formula; space group; functional; remark; formation energy from the elements [eV/atom]
trigonal In3GaAl2N6; P3m1, No. 156; optB88-vdW; doubtful: it includes the strain energy of another functional's geometry; -0.54
monoclinic Sn2Ge4Se3Te3; Cm, No. 8; MACE-MPA-0 (machine-learned potential); -; -0.22